Computed values

compound & symmetry & case & theory & remark & result \\
\hline
HfZr2Se3Te3 & P3m1 & at 3 GPa & r2SCAN+D3(BJ) & - & electronic density of states near the Fermi level (within about 0.2 eV) 0.208 states/eV per atom \\
LuFeNO & P4/mmm, tetragonal & - & PBEsol+DMFT & - & maximum long-time d-shell magnetic moment in the paramagnetic phase 3.824 μB; largest instantaneous d-electron local moment 3.853 μB \\
Cu$_{2}$SiS$_{2}$Te & Imm2, orthorhombic & at 8 GPa & GGA-PBEsol & doubtful & orientationally averaged electronic relative permittivity ε$_{r}$,∞ 10.60; isotropically averaged refractive index n(λ → ∞) 3.255 \\
InGaBP$_{3}$ & Cm, monoclinic & - & LDA & doubtful: it includes the strain energy of another functional's geometry & formation energy from the elements -0.19 eV per atom \\
Fe$_{6}$Al$_{3}$VSi$_{2}$ & Cmmm, orthorhombic & - & LDA & - & electronic density of states near the Fermi level (within about 0.4 eV) 0.753 states/eV per atom \\
Ti & P6/mmm, hexagonal & +2.4% uniaxial strain along [1-100], other dimensions held & r²SCAN & doubtful: the average over energy may be far from the value at the Fermi level itself, and can even change the other way & electronic density of states near the Fermi level (within about 0.2 eV) 0.845 states/eV per atom \\
LuAs₂O₄Cl & P4/mmm & in the LuSb₂O₄Cl lattice & HSE06 & - & calculated energy band gap 1.36 eV \\
Zr$_{2}$AlC MAX phase & P6$_{3}$/mmc, hexagonal & - & HSE06 & - & electronic density of states near the Fermi level (within about 0.2 eV) 0.249 states/eV per atom \\
CsRbHfBr4I2 & Cm & - & LDA & doubtful & m$_{e}$* 1.31 m_e \\
Pb$_{3}$Sn$_{2}$SeTe$_{4}$ & R$\bar{3}$m, rhombohedral & - & HSE06 & - & atomic volume 32.5 A^3/atom \\
Hf$_{4}$GaP & I422, tetragonal & - & GGA-PBEsol & - & atomic volume 18.1 A^3/atom \\
La$_{2}$ZnO$_{2}$ & I4/mmm, tetragonal & - & HSE06 & - & electronic density of states near the Fermi level (within about 0.2 eV) 0.356 states/eV per atom; Voigt–Reuss–Hill shear modulus 23.14 GPa; aggregate Young's modulus Y (VRH) 61.27 GPa; elastic constant C$_{11}$ 115.8 GPa; elastic constant C$_{12}$ 43.48 GPa; elastic constant C$_{13}$ 32.06 GPa \\